First-principles data

HSEsol predicts that monoclinic K1 Pb2 Rb3 Zn2 [Pm] has a calculated smallest direct gap of 0.769 eV.

mBJ predicts that brannerite-type ZnV2O6 (-2% uniaxial strain along [001]) has a hole mass (harmonic mean over directions) of 1.491 m_e.